We ran PBEsol on Zr3IrZnNiAl3 (P-6) and found that its lowest optical phonon frequency at Γ (imaginary shown as negative) is 118.7 cm-1, its ρ_ph(300 K) in the ab plane is 153.3 micro-ohm cm, its ρ_ph(300 K) along c is 25.75 micro-ohm cm, its electron-phonon coupling constant λ is 0.297 and its electron mean free path at 300 K is 5.311 nm.

When VPd (P4/nmm) is calculated with PET-OMat-S (machine-learned potential), the lowest optical phonon frequency at Γ (imaginary shown as negative) is 113.9 cm-1.

When Sn7Ge (Cm) (P = 2 GPa) is calculated with r2SCAN, the lowest optical phonon frequency at Γ (imaginary shown as negative) is 27.23 cm-1.

We ran LDA on gamma′-TiNi3 and found that its lowest optical phonon frequency at Γ (imaginary shown as negative) is 209.9 cm-1.

When Ca4MgTe5 (Immm) is calculated with r2SCAN, the lowest optical phonon frequency at Γ (imaginary shown as negative) is -39.51 cm-1, the average high-frequency dielectric constant is 6.190 and the mean long-wavelength refractive index is 2.488.

We ran LDA on Na3ReO4 (I-42m) and found that its lowest optical phonon frequency at Γ (imaginary shown as negative) is 112.5 cm-1, its average high-frequency dielectric constant is 3.581, its mean long-wavelength refractive index is 1.892 and its refractive index difference n_e − n_o is -0.111.

When Y2CuSn (P4/mmm) is calculated with PBEsol, the lowest optical phonon frequency at Γ (imaginary shown as negative) is 17.52 cm-1.

When WRu2Si (P4/mmm) is calculated with PBEsol, the lowest optical phonon frequency at Γ (imaginary shown as negative) is 137.8 cm-1.